First-principles data

| crystal | space group | system | functional | remark | calculated E_gap [eV] |
|---|---|---|---|---|---|
| C4H10N4O2 | P21/c | +1.8% shear strain between [010] and [001] | HSE06+D3 | - | 5.79 |
| L12 Fe3Pt | - | ferromagnetic alignment | r2SCAN | - | 0.00 |
| Mo4N4V | I4/m | - | HSE12s | - | 0.00 |
| CSnY2 | P6_3/mmc | uniaxial [11-20] strain of -1.2% | HSE06 | - | 0.00 |
| Al5NiRu4 | C2/m | uniaxial [010] strain of -1.5% | HSE06 | - | 0.00 |
| AlGeTa | Cmcm | using the HfAlGe cell parameters | PBEsol | - | 0.00 |
| C4H6N4O3S2 | P-1 | at a pressure of 3 GPa | HSE06+D3 | - | 4.30 |
| Ge2Nb2TaV | Immm | - | AM05 | - | 0.00 |
| ordered Cd0.5Zn0.5S | P-4m2 | +1.6% (110) biaxial strain | GW (G0W0@PBE) | - | 2.25 |
| AgScSe4Sn2 | P-1 | P2/m ordering | HSE06 | - | 0.74 |
| AgCl6NiRh | P-31m | - | HSE06 | - | 2.33 |
| CPbY3 | Pm-3m | - | TM | - | 0.00 |
| HfPt3Se10Sn | P3m1 | - | HSE06 | doubtful: so small a gap may close between the k-points | 0.02 |
| InGa4P4Sb | R3m | on the lattice of InAl4P4Sb | LAK | - | 0.43 |
| Mg3PtAu2 | P4/mmm | - | HSE03 | - | 0.00 |
| GeSb4Se7 | P-3m1 | at 2 GPa | LDA | - | 0.00 |